Computed values

With r²SCAN, we obtain for yttrium incorporated on the tantalum sublattice in orthorhombic Ta$_{3}$N$_{5}$ (on the 4c site with 6 N neighbours at a mean 2.08 Å) (remark: a lower state may be missing) a no. of unpaired e⁻ (charge 0) of 0.0 and a no. of unpaired e⁻ (charge -2) of 0.0.